Crystal; Symmetry; System; Functional; Remark; Surface formation energy [J m-2]
MgCd2STe2; Imm2; (010) surface, 6.6 Å film; TM; doubtful: it includes the strain energy of another functional's geometry; 0.35